At the DFT (LDA) level, a neutral H interstitial in BPSe4 (I-4) (30-atom cell, from the pure elements) (remark: doubtful: it includes the strain energy of another functional's geometry) shows an E_form of 0.6 eV.

At the DFT-PBEsol level, the neutral lutetium self-interstitial in α-potassium lutetium tungstate (relative to the pure elements, supercell of 48 atoms) (remark: doubtful: the cell isn't fully relaxed) shows an E_form of 0.7 eV.

According to DFT-r2SCAN, a neutral Pt vacancy in Y2Pt2In3 (C2/m) (28-atom cell, from the pure elements) has an E_form of 2.3 eV.

According to DFT-PBEsol, neutral antisite copper on the zinc sublattice (next to 7 Cu, 1 Pt and 4 Zn) in orthorhombic Zn₆Cu₅Pt (Immm) (relative to the pure elements, supercell of 36 atoms) has an E_form of 0.2 eV.

According to PET-MAD-S 1.6 (machine-learned potential), a neutral vacancy on the tantalum sublattice in rhombohedral NbTaTi₂C₄ (R-3m) (relative to the pure elements, supercell of 32 atoms) has an E_form of 6.7 eV.

At the SevenNet-0 (machine-learned potential) level, a neutral N interstitial in calcite-type TiBO3 (R-3c) (40-atom cell, from the pure elements) shows an E_form of 1.0 eV.

According to DFT-HSE06, neutral antisite bismuth on the tin sublattice in hexagonal Hf₄SnC₂Bi (P-6m2) (relative to the pure elements, supercell of 32 atoms) (remark: doubtful: it includes the strain energy of another functional's geometry) has an E_form of 0.7 eV.

According to SOGGA, a neutral C interstitial in CaRu2P2 (I4/mmm) (25-atom cell, from the pure elements) (remark: doubtful: it includes the strain energy of another functional's geometry) has an E_form of 1.9 eV.

According to DFT-PBEsol, a neutral vacancy on the iridium sublattice (site 3 of 3) in orthorhombic PtIr₃Mo₂W₂ (Pmm2) (relative to the pure elements, supercell of 32 atoms) has an E_form of 3.8 eV.

At the DFT-r2SCAN level, a neutral P vacancy in InGa3PAs3 (Pmm2) (32-atom cell, from the pure elements) shows an E_form of 3.0 eV.

At the DFT (LDA) level, a neutral Ag-on-Sb antisite (site 1 of 2) in AgSbTe2 (P-3m1) (36-atom cell, from the pure elements) (remark: doubtful: it includes the strain energy of another functional's geometry) shows an E_form of 0.0 eV.

At the DFT-r2SCAN level, neutral antisite iridium on the aluminum sublattice in trigonal Al₃NiCoIrZr₃ (P3) (relative to the pure elements, supercell of 27 atoms) shows an E_form of 0.6 eV.

According to DFT-HSE06, neutral antisite selenium on the antimony sublattice (site 3 of 4) in a sheet of Bi₂Sb₄SeTe₈ (relative to the pure elements, supercell of 30 atoms) (remark: doubtful: it includes the strain energy of another functional's geometry) has an E_form of 1.3 eV.

At the DFT (LDA) level, a neutral vacancy on the antimony sublattice (site 1 of 2) in orthorhombic Sn₄Sb₃Te (Cmmm) (relative to the pure elements, supercell of 32 atoms) shows an E_form of 1.1 eV.

According to LAK, neutral antisite silicon on the germanium sublattice in hexagonal Ir₆YGe₃Si (P-6m2) (relative to the pure elements, supercell of 33 atoms) (remark: doubtful: it includes the strain energy of another functional's geometry) has an E_form of -1.0 eV.

At the MACE-MPA-0 (machine-learned potential) level, neutral antisite zinc on the germanium sublattice in orthorhombic Zn₃Ba₄Ge (Pmm2) (relative to the pure elements, supercell of 32 atoms) (remark: doubtful: it relaxed to a cell whose proportions differ from the given one's by over 8%) shows an E_form of 0.9 eV.

At the DFT-r2SCAN level, neutral antisite zinc on the niobium sublattice (site 2 of 5) in tetragonal ZnWNb₁₄ (P4/mmm) (relative to the pure elements, supercell of 32 atoms) shows an E_form of -0.2 eV.

According to SevenNet-0 (machine-learned potential), the neutral selenium self-interstitial in trigonal VMo₃S₅Se₃ (P3m1) (relative to the pure elements, supercell of 36 atoms) (remark: doubtful: it includes the strain energy of another functional's geometry) has an E_form of 2.1 eV.

According to PET-OMat-S (machine-learned potential), a neutral H interstitial in Ca5Se4Te (I4/m) (30-atom cell, from the pure elements) has an E_form of 1.5 eV.

At the DFT-r2SCAN level, a neutral vacancy on the sulfur sublattice (site 1 of 4) in rhombohedral ordered Cd₀.₂₅Zn₀.₇₅S (R3m) (relative to the pure elements, supercell of 32 atoms) shows an E_form of 4.1 eV.

According to DFT-r2SCAN, a neutral vacancy on the platinum sublattice (site 4 of 5) in tetragonal Pt₁₄CoV (P4/mmm) (relative to the pure elements, supercell of 32 atoms) has an E_form of 1.3 eV.

At the r2SCAN+D3(BJ)-ATM level, a neutral As vacancy (site 7 of 7) in InGa5AlAs7 (R3m) (42-atom cell, from the pure elements) (remark: doubtful) shows an E_form of 3.8 eV.

At the PET-OMat-S (machine-learned potential) level, a neutral vacancy on the tellurium sublattice in triclinic Pb₃S₂Te (P-1) (relative to the pure elements, supercell of 24 atoms) shows an E_form of 1.9 eV.

At the DFT-HSE06 level, a neutral Au-on-As antisite in SrAuAs (P-6m2) (24-atom cell, from the pure elements) (remark: doubtful: it includes the strain energy of another functional's geometry) shows an E_form of 1.3 eV.